DFT results

1. rhombohedral BaSbO3 (space group #148): r2SCAN net magnetization 0.0 μB/atom